PBE0-D3(BJ) run on gas-phase reaction PH2(NMe2) → PH + HNMe2 (remark: not checked against measurements) finished: reaction enthalpy at 298 K = 206.6 kJ/mol, reaction entropy at 298 K and 1 bar = 146 J/(mol K)
rev-vdW-DF2//PBE0-D3(BJ) run on gas-phase reaction vtms → Si(CH3)3 + CH2CH, vtms: vinyltrimethylsilane, SiC5H12 (remark: not checked against measurements) finished: reaction enthalpy at 298 K = 395.8 kJ/mol
ωB97M-V//PBE0-D3(BJ) run on gas-phase reaction SiH3F → SiH2 + HF finished: reaction enthalpy at 298 K = 345.5 kJ/mol, Gibbs energy of reaction at 298 K and 1 bar = 303 kJ/mol, Gibbs energy of reaction at 500 K and 1 bar = 274 kJ/mol, Gibbs energy of reaction at 700 K and 1 bar = 244 kJ/mol
ωB97M(2)//PBE0-D3(BJ) run on gas-phase reaction Co(MeCp)2 + H2O → Co(MeCp)(OH) + MeCpH (remark: not checked against measurements; far from the other functionals; a ground state's spin is unsure) finished: reaction enthalpy at 298 K = 235.2 kJ/mol
ωB97M-V//PBE0-D3(BJ) run on gas-phase reaction Si(NEt2)4 → SiH(NEt2)3 + EtN=CHMe (remark: not checked against measurements) finished: reaction enthalpy at 298 K = 153.2 kJ/mol, Gibbs energy of reaction at 298 K and 1 bar = 81 kJ/mol, Gibbs energy of reaction at 500 K and 1 bar = 34 kJ/mol, Gibbs energy of reaction at 700 K and 1 bar = -11 kJ/mol
r2SCAN-D4//ωB97X-D3(BJ) run on gas-phase reaction MoH2Cp2 + Si(OH)(NH2)3 → MoH(OSi(NH2)3)Cp2 + H2, second reactant: a molecular model of a silanol on nitride; surface modeled: silicon nitride (remark: not checked against measurements) finished: reaction enthalpy at 298 K = 10.6 kJ/mol
PW6B95-D3(BJ)//ωB97X-D3(BJ) run on gas-phase ligand-exchange reaction AlCl3 + AlI3 → AlCl2I + AlClI2 (remark: not checked against measurements) finished: reaction enthalpy at 298 K = 2.6 kJ/mol
r2SCAN-D4//PBE0-D3(BJ) run on gas-phase reaction PH3 → PH2 + H finished: reaction enthalpy at 298 K = 332.3 kJ/mol
PBE0-D3(BJ) run on gas-phase reaction TeH(NHtBu) → TeH(NH2) + Me2C=CH2 (remark: not checked against measurements) finished: reaction enthalpy at 298 K = 77.2 kJ/mol, reaction entropy at 298 K and 1 bar = 173 J/(mol K)
CCSD(T)//PBE0-D3(BJ) run on the gas-phase reaction Ti(OMe)3(OEt) → Ti(OH)(OMe)3 + C2H4 (remark: not checked against measurements) finished: reaction enthalpy at 298 K = 62.8 kJ/mol
optB88-vdW//PBE0-D3(BJ) run on the gas-phase reaction SiCl3N(C(CH3)(NCH3))(CH3) → SiCl3NHCH3 + CH3NCCH2 (remark: not checked against measurements) finished: reaction enthalpy at 298 K = 146.3 kJ/mol
PW6B95-D3(BJ)//ωB97X-D3(BJ) run on the gas-phase oxidative addition Ni(CO)3 + HI → NiHI(CO)3 (remark: the same calculation in ωB97M-V missed its lab check on transition metals' reaction enthalpies; the path may end in a higher isomer of the product) finished: reaction enthalpy at 298 K = -16.2 kJ/mol
CCSD(T)//PBE0-D3(BJ) run on gas-phase reaction CH2CHI → CH2CH + I finished: reaction enthalpy at 298 K = 267.4 kJ/mol
ωB97M-V//PBE0-D3(BJ) run on the gas-phase reaction Al(CH3CH(CH2)CH3)2(acac) → Al(CH3C(O)CHC(CH2)O)(CH3CH(CH2)CH3) + CH3CH(CH3)CH3, acac: acetylacetonate (remark: not checked against measurements) finished: reaction enthalpy at 298 K = 95.2 kJ/mol
ωB97M-V//ωB97X-D3(BJ) run on the gas-phase reaction Si(CH3)3(NHSi(CH3)3) + cyclo[CH2SiH2CH2SiH2] → Si(CH3)3(CH2SiH2CH2SiH2NHSi(CH3)3), second reactant: a molecular model of a carbosilane ring of two Si; surface modeled: a low-k organosilicate (remark: not checked against measurements) finished: reaction enthalpy at 298 K = -92.4 kJ/mol, Gibbs energy of reaction at 100 °C and 1 bar = -28.0 kJ/mol, Gibbs energy of reaction at 200 °C and 1 bar = -9.6 kJ/mol, Gibbs energy of reaction at 300 °C and 1 bar = 8.8 kJ/mol, Gibbs energy of reaction at 400 °C and 1 bar = 27.2 kJ/mol
ωB97M(2)//PBE0-D3(BJ) run on gas-phase reaction Al(hfac)Cl2 → Al(CF3)Cl2 + CF3C(O)CHCO, hfac: hexafluoroacetylacetonate (remark: not checked against measurements) finished: reaction enthalpy at 298 K = 349.7 kJ/mol